Simulation summary

According to hybrid DFT (HSE06), Br₂ClCs₂Hg₂I₃ [Pm] (remark: doubtful: it relaxed to a cell whose proportions differ from the given one's by over 8%) has a calculated E_gap of 3.38 eV. At the hybrid DFT (HSE06) level, AsGeSbSr₂ [P1̄] shows a calculated E_gap of 0.00 eV. At the DFT-PBEsol level, As₃PPt₂Rb₈ [Cm] shows a calculated E_gap of 0.00 eV. At the HISS level, a (001)-oriented surface of FLaO₃Se [P2₁/m] (13.4 Å thick film) shows a calculated E_gap of 5.84 eV. According to DFT (r2SCAN), the (001) surface of PuSb [Fm-3m] (6.1 Å film) has a calculated E_gap of 0.00 eV. According to DFT (r2SCAN), a (101)-oriented film of Ga₁₀La₂Pd (roughly 13 angstroms thick, using the ordered phase's crystallographic axes, outermost gallium atoms replaced by germanium) has a calculated E_gap of 0.00 eV. At the N12-SX level, Bi2S2Se [R-3m] shows a calculated E_gap of 1.64 eV. At the DFT-PBEsol level, a (112̄0)-oriented surface of KS₂Ti [R3m] (7.1 Å thick film) shows a calculated E_gap of 0.00 eV. At the hybrid DFT (HSE06) level, C₃HfNbV [P3m1] shows a calculated E_gap of 0.00 eV. At the hybrid DFT (HSE06) level, a (101̄0)-oriented surface of Co₂Fe₂NiPt [P3̄m1] (7.0 Å thick film) shows a calculated E_gap of 0.00 eV. At the HISS+SOC level, CuLaSe₃Sr [P2₁/m] shows a calculated E_gap of 1.81 eV. According to HISS+SOC, a (110)-oriented surface of AlIr₂Zn [Fm3̄m] (12.7 Å thick film) has a calculated E_gap of 0.00 eV.